First-principles data

We ran LDA on a (0001) surface slab of Ru<sub>2</sub>IrO<sub>6</sub> (about 8 Å thick ({111} on the underlying cubic axes), with Se for the outermost O) and found that its density of electronic states g(E) within roughly 0.2 eV on either side of the Fermi level is 0.622 states/eV per atom, its spin polarisation near the Fermi level is -37.54 % and its largest single-site spin moment (m<sub>max</sub>) is 1.233 μ_B. We ran WC on trigonal CdZn<sub>2</sub>S<sub>2</sub>Te(11-20) surface (P3m1) (8.1 Å film) and found that its ionisation energy is 5.46 eV. We ran r2SCAN on monoclinic CuNi<sub>3</sub>Sn<sub>2</sub>Sb (Cm) and found that its volume is 16.7 Å³ per atom. When a neutral arsenic-site vacancy (site 3 of 3) in tetragonal Ca<sub>2</sub>NbNi<sub>3</sub>As<sub>4</sub> (P-4m2) (30-atom cell) is calculated with r2SCAN, the density of electronic states g(E) within roughly 0.4 eV on either side of the Fermi level is 0.525 states/eV per atom. We ran PET-MAD-S 1.6 (machine-learned potential) on aluminum on the mercury site (site 1 of 3) in triclinic Cd<sub>3</sub>Hg<sub>3</sub>S<sub>5</sub>Se (P1) (1 in 9) and found that its substitution energy is -2.44 eV. We ran HSEsol on tetragonal Zr<sub>2</sub>Ni<sub>2</sub>Sb (P4/mbm) and found that its computed E<sub>g</sub> is 0.00 eV. We ran r2SCAN on monoclinic VSn<sub>2</sub>O<sub>6</sub> (C2/m) and found that its bulk modulus K is 150 GPa. We ran r2SCAN+rVV10 on nickel on the platinum site (4-fold site) in orthorhombic Y<sub>2</sub>Pt<sub>3</sub>ZnGa<sub>4</sub> (C222) (1 in 9) and found that its density of electronic states g(E) within roughly 0.4 eV on either side of the Fermi level is 0.463 states/eV per atom. When alpha′-Ag<sub>3</sub>In(311) surface (Pm-3m) (6.2 Å film) is calculated with WC (remark: doubtful: it includes the strain energy of another functional's geometry), the surface energy σ is 1.16 J/m2. We ran PBEsol on MoCo2 (P63/mmc) and found that its formation energy is -0.02 eV/atom. When Sb substituting for Co in L12 TaCo3 (Pm-3m) (1 in 24) is calculated with vdW-DF2, the density of electronic states g(E) within roughly 0.4 eV on either side of the Fermi level is 0.998 states/eV per atom. When Si4CSn2Ge (Cm) is calculated with r2SCAN, the volume is 20.8 Å³ per atom.